Computed values

crystal, symmetry, system, expt., functional, remark, result
YAgOS, "I-4m2, tetragonal", -, -, GGA-PBE, -, mean atomic volume 18.3 A^3/atom
ReTcB4, "C2/m, monoclinic", -1.5% biaxial strain in the (001) plane, -, MACE-MPA-0 (machine-learned potential), -, mean atomic volume 8.9 A^3/atom
Tm2Ni3Si5, "Ibam, orthorhombic", -, -, GGA-PBE, -, a 9.571 angstrom; cell parameter along the b axis 11.03 angstrom; lattice parameter c 5.597 angstrom
TaSe2 (tantalum diselenide), -, two-dimensional structure, -, rVV10, -, electronic DOS in a window of about ±0.2 eV centered on the Fermi energy 0.619 states/eV per atom
SnSi2, P6/mmm, -, -, GGA-PBEsol, -, crystallographic density D_x 5.013 g/cm3; avg. NN distance r_NN 2.651 angstrom; a 4.223 angstrom; lattice parameter c 3.751 angstrom; min. NN distance for Sn 3.076 angstrom
CaH2O2, -, two-dimensional structure, -, GGA-PBEsol, -, direction-averaged hole mass m_h (harmonic mean) 1.268 m₀
MoSSe, -, "two-dimensional structure, -2% biaxial strain in its plane", -, GFN1-xTB (tight binding), without LO-TO splitting, maximum zone-center phonon frequency (no LO-TO splitting) 384 cm^-1
Cs3Sb2I9, P-3m1, -, band gap 2.05 eV (layered perovskite), HSE06@PBE, -, theoretical E_g 2.03 eV
BaSrZrTiO6, Pmm2, -, -, SevenNet-l3i5 (machine-learned potential), without LO-TO splitting, maximum zone-center phonon frequency (no LO-TO splitting) 750 cm^-1
Mg3Zn2S5, "I4/mmm, tetragonal", -, -, SevenNet-l3i5 (machine-learned potential), -, mean atomic volume 17.5 A^3/atom
ZrTiMoC, "P-6m2, hexagonal", -, -, GGA-PBE, -, electronic DOS in a window of about ±0.2 eV centered on the Fermi energy 0.918 states/eV per atom
Pb2HfZrO6, "P4/mmm, tetragonal", on the lattice of Pb2HfTiO6, -, r²SCAN+rVV10, -, theoretical E_g 2.79 eV
SnTe, -, sheet, -, HSE06@PBE, "doubtful: the k-points may have missed a band edge, or a crossing of bands", theoretical minimum direct band gap 0.906 eV
VCrO3, "R32, rhombohedral", -, -, GGA-PBE, not the ground state, total magnetic moment per atom 0.00 Bohr magnetons per atom
HfW3C2, P63/mmc, -, -, GGA-PBEsol, without LO-TO splitting, maximum zone-center phonon frequency (no LO-TO splitting) 704 cm^-1
K2AuP, "Cmcm, orthorhombic", -, -, PET-OMAD-S (machine-learned potential), -, ΔE_f -0.47 eV per atom